crystal & symmetry & case & functional & result \\
\hline
Ni$_3$AgCu$_2$Au$_2$ & R3m, #160 & - & WC & density of states within about 0.2 eV of the Fermi level 0.854 states/eV per atom \\
CoAg$_4$Cu$_3$ & P3m1, #156 & (10-10) plane strained biaxially by +0.75% & DFT-LDA & density of states within about 0.2 eV of the Fermi level 0.554 states/eV per atom; spin polarisation near the Fermi level -46.40 %; largest spin moment on one atom 1.734 μB \\